Crystal, System, Method, Remark, Result
amorphous HfO2 with 6.7 OH per nm², "N atom (in C6H18HfN3; bonded to 2 C and Hf, and to Hf of the surface) of the adsorbed product of the step O-H* + Hf(NMe2)4 → O-Hf(NMe2)3* + HNMe2, coverage 0.84 per nm²", PBEsol ΔSCF on r2SCAN+rVV10 geometries, "its lab check passed, but had no case like this; one small patch, and a learned potential made the glass; the product may have lower forms", "N 1s binding energy (referenced to the vacuum level of the adsorbate-free surface, calibrated to one measured line) 402.49 eV"
bare Si(100) slab with p(2×2) dimer buckling, "F atom (bonded to Si of the surface) of reacted SiMe3F (split into C3H9Si (on Si) and F (on Si)), adsorbate coverage of 0.85 per nm²", PBEsol ΔSCF on r2SCAN+rVV10 geometries, "its lab check passed, but had no case like this; other products may be lower", "F 1s binding energy (referenced to the vacuum level of the adsorbate-free surface, calibrated to one measured line) 690.39 eV"
gas-phase abstraction Rh(Me-amd)(CO)2 + OH → Rh(CH3NC(CH3)NCH2)(CO)2 + H2O, "Me-amd: N,N'-dimethylacetamidinate", ωB97M-V//ωB97X-D3(BJ), this method missed its lab check on transition metals' reaction enthalpies, "H(products) − H(reactants) at 298 K -132.7 kJ/mol; ΔG_rxn (100 °C, 1 bar) -130.4 kJ/mol; ΔG_rxn (200 °C, 1 bar) -130.1 kJ/mol; ΔG_rxn (300 °C, 1 bar) -130.0 kJ/mol; ΔG_rxn (400 °C, 1 bar) -129.9 kJ/mol"
"SiH3(NMe2) adsorbed on 4H-SiC(0001), with one OH on each top Si atom", 1.02 intact molecules per nm², HSE06-D3//r2SCAN+rVV10, not checked against measurements; an idealized termination, adsorbate binding energy Eb (more negative = stronger binding) -0.54 eV
"Al0.75Sc0.25N (wurtzite), Y content 2.08% of cation sites", "zero external stress, single Al35Sc12YN48 SQS cell, concerted ferroelectric switching via layered hexagonal geometry", r2SCAN+rVV10, -, "spontaneous polarisation along c, taken as half the switched charge 116.0 μC/cm2; mean distance moved by the anions relative to the cations 1.097 angstrom; effective anion charge averaged over the switching path -3.00 e"
OH-terminated amorphous SiO2 (4.1 OH/nm²), "reaction O-H* + O-SiH2(NEt2)* → (O)2SiH2* + HNEt2 (later ligand exchange; following O-H* + SiH2(NEt2)2 → O-SiH2(NEt2)* + HNEt2; the grafted Si is bonded to one O of the surface), lateral cell area of 1.45 nm²", r2SCAN+rVV10, this method missed its lab check on barriers; may be largely strain; one patch of a glass that a learned potential made, "activation energy Ea 0.50 eV; backward barrier from the adsorbed products 0.89 eV; overall barrier height, largest energy difference between any state and a later, higher one, counting desorption 0.56 eV"
O vacancy in a stack of monoclinic HfO2(010) sandwiched between W(110) electrodes, "monoclinic HfO2 region, 6.3 Å away from the last atomic plane of the electrode at interface 1, bonded to 3×Hf, 9.4×10¹³ cm⁻²", r²SCAN, one site in one model; not checked against measurements, "defect formation energy, EF set by the metal electrode, μ from the total energy of the O2 molecule 6.77 eV; ΔE_scav for O from this site to an interstitial position in the bulk-like part of the electrode (< 0 favourable) 7.06 eV; relocation energy of oxygen from this site to the nearest interface (negative if favorable) 1.70 eV"
amorphous indium gallium zinc oxide with an atomic ratio of In:Ga:Zn = 1:2:1, "O atom (neighbours Ga at 1.90 Å (which has 4 O), Ga at 1.90 Å (4 O), Ga at 1.92 Å (3 O); 2.55 Å from the defect) at an O vacancy (charge +1; the missing O was bonded to 1 In, 1 Ga and 1 Zn; nearest metals Ga at 1.9 Å, Zn at 2.3 Å, In at 2.5 Å, Ga at 3.2 Å and Zn at 3.2 Å)", LAK on r2SCAN geometries, a learned potential made the glass; this form is never the stable one in HSE06, s-channel spin population in the atom's projector augmented-wave sphere 0.011 electrons; p contribution to the atom's net spin in its projector augmented-wave (PAW) sphere 0.054 electrons